[GGA-PBEsol] orthorhombic Mg2CdZn3O6 (space group Pmmm), (001)-plane biaxial strain: -1.6%: energy relative to the unstrained cell = 5.340 meV/atom, mean in-plane stress, positive in tension = -5.052 GPa